Calculated properties

Calculations on Sr substituting for La adjacent to Hf substituting for La in hexagonal La2O3 (P-3m1, #164) (charge 0, on the O site with 4 La at 2.37 to 2.45 Å) with r2SCAN meta-GGA (remark: such values missed their lab check, which had only other elements) yield an initial-state La 3d binding-energy shift from the perfect crystal (one atom 2.3 Å from the defect's centre) of -0.08 eV, an initial-state La 3d binding-energy shift from the perfect crystal (one atom 3.1 Å from the defect's centre) of -0.03 eV, an initial-state La 3d binding-energy shift from the perfect crystal (one atom 3.6 Å from the defect's centre) of -0.01 eV, an initial-state La 3d binding-energy shift from the perfect crystal (one atom 4.6 Å from the defect's centre) of 0.21 eV, an initial-state La 3d binding-energy shift from the perfect crystal (one atom 4.7 Å from the defect's centre) of -0.05 eV and an initial-state La 3d binding-energy shift from the perfect crystal (one atom 5.1 Å from the defect's centre) of -0.22 eV.